DFT results

bixbyite indium oxide, indium-site rhodium (Rh_{In}), charge +1, spin 1/2, on the In site with 6 O at a mean 2.18 Å, about Ci symmetry, nucleus: In with 6 O at 2.13 to 2.27 Å, 3.34 Å from the atom with the most spin, mean of 2 alike
functional: r2SCAN on HSE06 geometries
remark: the isotropic part lacks core polarization
isotropic ¹¹⁵In hyperfine coupling a: -22.9 MHz
axial ¹¹⁵In hyperfine coupling b (A∥ = a + 2b): 0.44 MHz